First-principles data

WS2 with 20% MoS2, doped with 10^20.6 cm⁻³ Nb, grown at 1000 °C with anion share 0.3
functional: r²SCAN
remark: in holes, at the solubility limit
log10 of the doping limit in cm⁻³: 20.48

Hg2PtCl7 [P-1]
functional: r²SCAN+rVV10
density: 5.59 g/cm³
atomisation energy per atom: 2.41 eV/atom

GaAlSiO5 [P-1]
functional: r2SCAN
net magnetization: 0.00 μB/atom

BaAuAs [Cmcm]
functional: r²SCAN+rVV10
density: 7.88 g/cm³
atomisation energy per atom: 4.03 eV/atom
DOS at E_F: 0.004 per eV per atom

PaCBr(001) [P4/nmm]
functional: HSE06, with the vacuum from r²SCAN+rVV10
E_vac − E_VBM (HSE06): 5.50 eV
E_vac − E_CBM (HSE06, most stable face): 3.88 eV

ThInPo [P-3m1]
functional: r2SCAN
net magnetization: 0.00 μB/atom

LiPtAlSi [F-43m]
functional: r2SCAN
ΔE_f: -0.61 eV/atom

YMo6Se8 [R-3]
functional: r2SCAN
ΔE_f: -0.84 eV/atom